Calculated properties

Calculations on tetragonal TiRh2Zn [P4/mmm, tetragonal] with PET-MAD-S 1.6 (machine-learned potential) yield a bulk modulus K of 175 GPa.
Calculations on monoclinic Na2ZnGeS3Te [Cm, monoclinic] with r2SCAN yield an average distance from the Na site to its 5 nearest neighbors of 2.958 angstrom.
With PBEsol, we obtain for rhombohedral Pb3Zn2Se2Te3 [R3m, rhombohedral] (remark: doubtful: the gap is so narrow that the bands may be inverted) a me* of 0.40 mₑ.
Calculations on monoclinic CsAlS2 [C2/c, monoclinic] (uniaxial [010] strain of +1.6%) with PBEsol yield an energy relative to the unstrained structure of 0.432 meV per atom and a uniaxial tensile stress (negative in compression) of 0.285 GPa.
With HSE06, we obtain for tetragonal Hf4CN3 [I4/mmm, tetragonal] a computed E_gap of 0.00 eV.
With PET-OMAD-S (machine-learned potential), we obtain for Ca2WO5 [C2] an average volume per atom of 14.8 Å³/atom.
Calculations on triclinic Ca2Bi2O7 [P-1, triclinic] with r2SCAN+rVV10 (remark: doubtful) yield a directional harmonic mean hole mass ⟨1/mh*⟩⁻¹ of 3.184 mₑ.
With SevenNet-l3i5 (machine-learned potential), we obtain for tetragonal Sr2Cu [I4/mmm, tetragonal] (remark: without LO-TO splitting) an ω_max(Γ) of 117 cm^-1.
With LDA, we obtain for tetragonal K2GaH5 [P4/mmm, tetragonal] a bulk modulus K of 27 GPa.
Calculations on rhombohedral ordered AlP0.6Sb0.4 [R3m, rhombohedral] (biaxial ε∥ = -4.5%, (10-10) plane) with HISS+SOC yield a computed direct gap Eg,dir of 0.959 eV, an energy relative to the unstrained structure of 51.10 meV per atom and an average in-plane stress (σxx + σyy)/2 (tensile > 0) of -8.156 GPa.
With PBEsol, we obtain for trigonal PdAu2InSb [P3m1, trigonal] a formation energy of -0.14 eV/atom.
Calculations on cubic Li2BeSi [F-43m, cubic] with PBEsol yield a directional harmonic mean hole mass ⟨1/mh*⟩⁻¹ of 0.107 mₑ, a Hill-averaged shear modulus GH of 66.34 GPa, a Hill-averaged Young's modulus of 149.3 GPa, a single-crystal elastic constant C11 of 134.0 GPa and a single-crystal elastic constant C12 of 32.66 GPa.
With PBEsol, we obtain for monoclinic MnVCo6Si4 [C2/m, monoclinic] (with the lattice vectors of MnVCo6Ga4) (remark: without LO-TO splitting) an ω_max(Γ) of 333 cm^-1.
Calculations on orthorhombic BaSi2 [Pnma] (-1% uniaxial strain along [010]) with r2SCAN (remark: doubtful) yield a static dielectric constant of 17.2.
Calculations on Pb3ZnS4 [P4/mmm] with HISS yield a computed E_gap of 0.91 eV.
Calculations on tetragonal ordered CaS0.25Se0.75 [P4/mmm, tetragonal] with r2SCAN (remark: without LO-TO splitting) yield an ω_max(Γ) of 267 cm^-1.